Computed values

| crystal | symmetry | case | theory | remark | surface energy [J/m²] |
|---|---|---|---|---|---|
| (11$\bar{2}$0)-oriented rhombohedral Ni$_{2}$ZrCaSb$_{2}$ surface | R3m | 6.5 Å film | DFT (PBEsol) | - | 1.4 |
| (11$\bar{2}$0)-oriented rhombohedral ZrYN$_{2}$ surface | R$\bar{3}$m | 13.2 Å film | WC | doubtful: it includes the strain energy of another functional's geometry | 2.6 |
| (001)-oriented orthorhombic Al$_{8}$Ir$_{2}$W surface | Immm | 16.5 Å film | HSE06 hybrid DFT | doubtful: it includes the strain energy of another functional's geometry | 2.0 |
| K2CdSnS4 | I-42m | (001) surface, 6.7 Å film | r2SCAN meta-GGA | - | 0.8 |